With GGA-PBEsol, we obtain for YSn3 (Fm-3m) (at 1 GPa) a lowest optical phonon at the zone centre (negative if imaginary) of 79.01 cm⁻¹. Calculations on Ge3Si (R3m) (+1.2% biaxial strain in the (11-20) plane) with GGA-PBEsol yield a lattice constant a of 4.007 Å, a lattice constant c of 19.68 Å, a density of 4.518 g/cm³, a mean distance to the nearest neighbour of 2.434 Å, a shortest distance from Si to its first shell of neighbours of 2.425 Å and a longest distance from Si to its first shell of neighbours of 2.447 Å. With GGA-PBEsol, we obtain for monoclinic TiTaNbN3 (C2/m, monoclinic) a density of states within about 0.4 eV of the Fermi level of 0.427 states/eV per atom and an energy relative to the Imm2 order of 1.288 meV/atom. With PET-OMAD-S (machine-learned potential), we obtain for L10 NiCu (P4/mmm) (+1.5% biaxial strain in the (100) plane) a volume of 11.0 Å³ per atom. With WC, we obtain for monoclinic ScInN2 (C2/m, monoclinic) a volume of 12.1 Å³ per atom. With GGA-PBE, we obtain for Ga2O3 (R-3c) (on the lattice of Al2O3) an elastic constant C33 of 470.8 GPa and an elastic constant C44 of 117.1 GPa. With HSE, we obtain for a two-dimensional structure of BaGeO2 (constrained to the PbGeO2 lattice) a computed smallest direct gap of 2.825 eV. With PET-OMAD-S (machine-learned potential), we obtain for Al4Sb3P (P-43m) a formation energy of -0.19 eV per atom.